Computed values

Crystal	Case	Method	Remark	Core-level Ir 4f7/2 binding energy (from the Fermi level, calibrated to one measured line) [eV]	Core-level Ir 4f7/2 binding-energy shift (relative to the substrate's own line) [eV]	Initial-state part of the Ir 4f7/2 shift (relative to the substrate's own line) [eV]	Final-state (screening) part of the Ir 4f7/2 shift (relative to the substrate's own line) [eV]
adsorbate-free Ir (111) facet	surface Ir atom (bonded to H and 9 Ir; 0.1 Å above the adsorbate-free surface's top heavy atom) beside intact adsorbed AlHMe2, surface coverage 0.98 nm⁻²	r2SCAN ΔSCF on r2SCAN+rVV10 geometries	its lab check passed, but had no case like this; at best metastable, as a reacted form is lower	60.51	-0.30	-0.32	0.02